Calculated properties

[DD-r²SCANH] PbBiO2F (P21/m), +1.5% uniaxial strain along [001]: calculated band-gap energy = 4.04 eV
[evGW0@r²SCAN] Mg2Cd4Se5Te (P3m1): calculated band-gap energy = 1.52 eV
[HSE06 hybrid DFT] 15R-SiC (R3m), -0.8% uniaxial strain along [11-20]: calculated band-gap energy = 2.78 eV; vs experiment: unstrained SiC (15R, R3m): band gap 2.9 eV (indirect)
[MN15] YMoN3 (Ama2): calculated band-gap energy = 3.74 eV
[r2SCAN meta-GGA] Ag2HgSnS3Se (Cm), +2% uniaxial strain along [010]: calculated band-gap energy = 0.18 eV
[HSE06 hybrid DFT] Y4Zr4Pb3Sb (I4mm): calculated band-gap energy = 0.00 eV
[HSE06 hybrid DFT] MnBiSbO6 (P312) (remark: doubtful): calculated band-gap energy = 1.37 eV
[vdW-DF3-opt2] MgCdPd3Si (R3m), +1.6% uniaxial strain along [1-100], other dimensions held: calculated band-gap energy = 0.00 eV
[DFT-LDA] GeS2 (I-42d), +1.5% biaxial strain in the (001) plane (remark: doubtful: it relaxed to a cell whose proportions differ from the given one's by over 8%): calculated band-gap energy = 2.31 eV; vs experiment: unstrained GeS2 (phase not stated): band gap 3.4 eV
[SCAN] RbRhSe2 (R3m), on the lattice of RbRhS2: calculated band-gap energy = 1.27 eV
[WC] TiCo2Pt (P4/mmm), -1.5% biaxial strain in the (001) plane: calculated band-gap energy = 0.00 eV
[LDA (VWN)] Ti2O (Cmcm): calculated band-gap energy = 0.00 eV
[M08-HX] KRb3Cl4F4 (Amm2): calculated band-gap energy = 7.76 eV
[PBEsol+DMFT] NbAu2Ag (P4/mmm): calculated band-gap energy = 0.00 eV
[HSE06 hybrid DFT] Sc6CuAuIn4 (I4/mmm), -1.5% biaxial strain in the (001) plane: calculated band-gap energy = 0.00 eV
[GGA-PBEsol] MnZn3Te4 (P-42m), +1.6% biaxial strain in the (110) plane, other dimensions held: calculated band-gap energy = 0.93 eV
[r²SCANh] ordered W0.25Mo0.75Se2 (P-6m2), -1.5% uniaxial strain along [11-20]: calculated band-gap energy = 1.43 eV
[HSE06 hybrid DFT] Li2H4O2BrI (Pmm2): calculated band-gap energy = 5.00 eV
[HSE06 hybrid DFT] ReFeNi (P3m1) (remark: not the ground state): calculated band-gap energy = 0.00 eV
[HSE06 hybrid DFT] Rb2MgGeTe4 (I-42m): calculated band-gap energy = 1.62 eV
[HSE06 hybrid DFT] ZnCdSn3O8 (Cm), +1.5% uniaxial strain along [010]: calculated band-gap energy = 2.96 eV
[AK13] MgZnPb2As4 (I-4): calculated band-gap energy = 0.15 eV
[HSE06 hybrid DFT] TiAu2 (P2/m): calculated band-gap energy = 0.00 eV
[HSE06 hybrid DFT] Sc2S3 (R-3c), +1.6% biaxial strain in the (11-20) plane: calculated band-gap energy = 2.54 eV; vs experiment: unstrained Sc2S3 (Fddd): band gap 2.8 eV